Computed values

According to r2SCAN+rVV10, tetrakis(dimethylamido)hafnium adsorbed on a full inhibitor layer of aniline (bound by aniline → C6H6N* + ½ H2; 3.9 per nm²), less one molecule per cell, on Mo(110), with half a layer of O in threefold hollows (2×1) (1.82 nm² cell) (remark: not checked against measurements) has a non-dissociative adsorption energy (negative if bound) of -0.92 eV.